DFT results

TASK on r²SCAN geometries run on hexagonal SiC (No. 186), (1,2) SF on the (0001) plane, 4H polytype, Zhdanov symbol read towards the Si-terminated face, fault-fault separation of 48 Å (remark: not checked against measurements; a shift away from the gap comes only from the repetition) finished: computed bandgap narrowing = -0.024 eV, VBM shift relative to the perfect crystal = 0.009 eV, conduction band offset relative to the perfect crystal (positive upward) = 0.033 eV
DFT-r2SCAN run on InAs (F-43m), coherent twin boundary on (111), a rotation twin, under 2% compressive biaxial strain in the plane, repeated every 36 Å (remark: not checked against measurements; a shift away from the gap comes only from the repetition) finished: computed bandgap narrowing = -0.004 eV, VBM shift relative to the perfect crystal = 0.005 eV, conduction band offset relative to the perfect crystal (positive upward) = 0.009 eV